Simulation summary

When a surface Rh atom (bonded to 9 Rh, and to Cl of the adsorbate; level with the adsorbate-free surface's top heavy atom; one of 3 alike) beside intact adsorbed SiHCl3 on uncovered (111) face of rhodium (θ = 1.01 nm⁻²) is calculated with r2SCAN+rVV10 (remark: at best metastable, as a reacted form is lower), the Rh-Rh bond length (min) is 2.67 angstrom, the longest Rh-Rh bond distance is 2.72 angstrom and the surface–adsorbate Rh–Cl bond length is 2.79 angstrom.